{"formula": "rock-salt SnSe", "case": "Mn_{Sn}, substituted fraction x = 1/16", "xc": "PET-OMat-S (machine-learned potential)", "substitutional energy [eV]": 0.42}